Simulation summary

With r²SCAN molecular dynamics, we obtain for the recoil ejection of Hf from the surface of m-HfO2(-111) bearing 2.3 nm⁻² terminal and 2.3 nm⁻² bridging OH, then with Cl substituted for OH at 0.8 nm⁻² (kick along the outward normal to the Hf atom, which has 6 Hf-O and 1 Hf-Cl bonds to the surface and lies 1.91 Å below the highest atom, 1.31 nm² cell at 0 K, one trajectory after a recoil of 23.75 eV, the departing fragment being the kicked atoms with any ligands that hung on them, less any that have broken away) a KE_⊥ of the departing fragment at 126.85 fs of 0.90 eV, a KE_⊥ of the departing fragment at 176.4 fs of 2.25 eV and a KE_⊥ of the departing fragment at 207.65 fs of 2.54 eV. With r²SCAN molecular dynamics, we obtain for the recoil ejection of SiF2 from the surface of rearranged form of amorphous SiO2 with free OH, then modified (added HF: 5.5 per nm²) (kick along the outward normal to the group SiF2 as a whole, which has 2 Si-O bonds to the surface and whose Si lies 2.10 Å below the highest atom, 1.45 nm² cell at 0 K, one trajectory after a recoil of 19.89 eV, the departing fragment being the kicked atoms with any ligands that hung on them, less any that have broken away) (remark: a learned potential made the glass) a KE_⊥ of the departing fragment at 7.09 fs of 17.54 eV, a KE_⊥ of the departing fragment at 14.27 fs of 14.25 eV, a KE_⊥ of the departing fragment at 22.92 fs of 10.62 eV, a KE_⊥ of the departing fragment at 32.37 fs of 7.77 eV, a KE_⊥ of the departing fragment at 44.34 fs of 5.59 eV and a KE_⊥ of the departing fragment at 57.84 fs of 3.86 eV. Calculations on the recoil ejection of SiO3 from the surface of Si3N4(10-10) (β), bare then modified, 2 N ⟶ 3 O at 6.0 nm⁻² (kick along the outward normal to the group SiO3 as a whole with ligands that it shared with its neighbours, which has 1 Si-O and 3 O-Si bonds to the surface and whose Si lies 2.42 Å below the highest atom, 1.32 nm² cell at 0 K, one trajectory after a recoil of 29.67 eV, the departing fragment being the kicked atoms with any ligands that hung on them, less any that have broken away) with r²SCAN molecular dynamics yield a KE_⊥ of the departing fragment at 78.81 fs of 0.59 eV, a KE_⊥ of the departing fragment at 117.92 fs of 1.05 eV, a KE_⊥ of the departing fragment at 119.51 fs of 1.09 eV, a KE_⊥ of the departing fragment at 127.41 fs of 1.12 eV and a KE_⊥ of the departing fragment at 164.07 fs of 0.39 eV. With r²SCAN molecular dynamics, we obtain for the recoil ejection of Zn(OH2) from the surface of OH-bearing amorphous InGaZnO4 in reconstructed form, with HF added at 5.2 per nm² (outward normal recoil of the entire Zn(OH2) group, E = 14.45 eV (2 Zn-O + 2 Zn-F bonds to the substrate, Zn depth 2.09 Å from the topmost atom), 1.16 nm² lateral cell, 0 K, 1 trajectory, ejected fragment = kicked atoms + ligands carried along − any that split off) (remark: may be off, as the trajectory didn't conserve energy well; a learned potential made the glass) a KE_⊥ of the departing fragment at 94.3 fs of 0.77 eV, a KE_⊥ of the departing fragment at 126.86 fs of 0.78 eV, a KE_⊥ of the departing fragment at 177.81 fs of 0.23 eV and a KE_⊥ of the departing fragment at 235.62 fs of 0.73 eV.